DFT results

We ran r2SCAN meta-GGA on Ba8Ag2Au3 [Cmmm] and found that its main component Vzz of the EFG tensor at Ag is 1.86 ×10²¹ V/m² and its EFG asymmetry (Ag) is 0.99.